Simulation summary

pristine Ru(0001) slab, band of the symmetric Ru-F stretch of F bonded to three Ru (2 modes per cell) at the reacting site before the step WF4* → WF3* + F* (earlier: WF6 dissociates at its bond to F, then the fragment gives F to the face), computational cell 1.0 nm² in area by r2SCAN+rVV10 (remark: such values missed their lab check in r2SCAN+rVV10) → harmonic wavenumber (intensity-weighted mean) 380 cm-1
(101)-oriented alpha-cristobalite SiO₂ with 4.9 Q3 Si-OH surface sites per nm², band of the bend of OH bonded to Si (the 3rd highest in wavenumber of 6 such; one mode per cell) at the reacting site before the step Si-O-H* + HfCl4 → Si-O-HfCl3* + HCl (earlier: SiCl4 binds at O-H and loses Cl as HCl, then H2O replaces the grafted group's Cl with OH, releasing HCl (three times)), computational cell 1.6 nm² in area by PBEsol (remark: such values missed their lab check in r2SCAN+rVV10) → harmonic wavenumber 1039 cm-1
pristine Rh(111) slab, band of the antisymmetric deformation of CH3 bonded to three Rh (2 modes per cell) at the reacting site after the step InMe3 → InMe2* + Me*, computational cell 1.0 nm² in area by r2SCAN+rVV10 (remark: such values missed their lab check in r2SCAN+rVV10; the product may have lower forms) → harmonic wavenumber (intensity-weighted mean) 1302 cm-1, harmonic wavenumber with D in place of H 947 cm-1
(0001) surface of β-Si₃N₄ bearing 6.0 NH₂ and 6.0 NH per square nanometer, gain peak (mostly the N-H stretch of hydrogen-bonded NH bonded to two Si) in the infrared difference spectrum (after less before, reacting groups only, field normal to the surface, 20 cm-1 line width) of the step N-H* + SiMe3Cl → N-SiMe3* + HCl, computational cell 1.5 nm² in area by r2SCAN+rVV10 (remark: such values missed their lab check in r2SCAN+rVV10; the product may have lower forms) → harmonic wavenumber 3272 cm-1
alpha-germanium, Si–Ga complex (Si_Ge–Ga_Ge), at the measured lattice, charge -1, C3v symmetry, local vibrational mode: the 2nd highest of 2, 2-fold degenerate by HSE06 → harmonic wavenumber (64-site cell, one k-point) 393 cm-1
amorphous InGaZnO₄ surface model (OH coverage = 6.9 nm⁻²), band of the bend of OH bonded to Ga (mixed with the Mo-O stretch of OH bonded to Mo; one mode per cell) at the reacting site after the step O-MoO2Cl* + H2O → O-MoO2(OH)* + HCl (earlier: MoO2Cl2 binds at O-H and loses Cl as HCl), computational cell 1.2 nm² in area by r2SCAN+rVV10 (remark: such values missed their lab check in r2SCAN+rVV10; one small patch, and a learned potential made the glass; the product may have lower forms) → harmonic wavenumber 852 cm-1
(1-102)-oriented α-Al₂O₃ with a hydroxylated surface (4.1 terminal and 4.1 bridging OH sites/nm²), band of the bend of OH bonded to three Al (mixed with the Al-O stretch of O bonded to three Al and Hf; the 4th highest in wavenumber of 4 such; one mode per cell) at the reacting site after the step O-H* + HfCl4 → O-HfCl3* + HCl, computational cell 1.2 nm² in area by r2SCAN+rVV10 (remark: such values missed their lab check in r2SCAN+rVV10; the product may have lower forms; less sure, as it couples to atoms that were held) → harmonic wavenumber 638 cm-1
ZB indium phosphide, P–N complex (P_In–N_P), charge 0, C3v symmetry, local vibrational mode: the 3rd highest of 7 found about its light atoms by PBEsol at r2SCAN's lattice (remark: further local modes may be missing) → harmonic wavenumber (64-site cell, one k-point) 353 cm-1